Calculated properties

r2SCAN on r2SCAN+rVV10 geometries gives an N atom (bonded to 2 C and Si) of intact adsorbed SiH3(NiPr2) on am-HfO<sub>2</sub> with a surface OH concentration of 6.7 per nm² (surface concentration Γ = 0.84 nm⁻²) (remark: one small patch, and a learned potential made the glass) a net Bader charge of the nitrogen atom in the ground state of -1.54 e, a QTAIM charge of N in the presence of the core hole, including the hole's charge of -1.33 e and a Bader electrons gained by the adsorbate upon core-hole creation (overestimates the charge transfer) of 0.11.